Co substituting for Ti at the coincidence interface of C54 TiSi2(001) with Si-terminated 3C-SiC(111) (one solute atom per 0.59 nm², matched at 3:7 surface cells, rotated by 10.7°, SiC strained by 1.6% and 1%, with a the shortest axis and c the longest) was studied in r2SCAN meta-GGA (remark: not checked against measurements; an idealized interface, with no sites tried inside the SiC), where its free surface segregation energy, bulk TiSi2 substitutional site → TiSi2 fracture surface (negative when surface-bound) equals -1.72 eV.
Within r2SCAN meta-GGA, S_Ti at the coincidence-site interface between C54 TiSi2(001) and wz-AlN(000-1) terminated by N (one solute atom per 0.79 nm², matched at 4:9 surface cells, rotated by 0.1°, AlN strained by 2.5% and 1.9%, with a the shortest axis and c the longest) (remark: not checked against measurements; an idealized interface, with no sites tried inside the AlN; may depend strongly on the coverage; the conductor would break within itself first; the fracture surfaces are metastable) is found to have a free surface segregation energy, bulk TiSi2 substitutional site → TiSi2 fracture surface (negative when surface-bound) of -5.52 eV.
substitutional Al_Ti at the coincidence-site interface of C54-structure TiSi2(001) with bcc-Ta(110) (one solute per 1.18 nm² of interface, 6:15 commensurate surface cells, twist angle 10.7°, in-plane strains of 1.6% and 0.2% in Ta, axes chosen so that a < b < c) was studied in r2SCAN meta-GGA (remark: not checked against measurements; an idealized interface, with no sites tried inside the Ta; the conductor would break within itself first), where its E_seg,FS referenced to a substitutional solute in bulk TiSi2, solute on the Ta fracture surface, negative if attractive equals -2.10 eV.
the Si→S substitution at the coincident-site-lattice interface of C54 TiSi2(001) and TiN(111) with N termination (one solute atom per 1.38 nm², matched at 7:19 surface cells, rotated by 4.2°, TiN strained by -3.1% and -3.6%, with a the shortest axis and c the longest) was studied in r2SCAN meta-GGA (remark: not checked against measurements; an idealized interface, with no sites tried inside the TiN; may depend strongly on the coverage; the host has moments that may be an artifact; the conductor would break within itself first; the fracture surfaces are metastable), where its free surface segregation energy, bulk TiSi2 substitutional site → TiSi2 fracture surface (negative when surface-bound) equals -2.86 eV.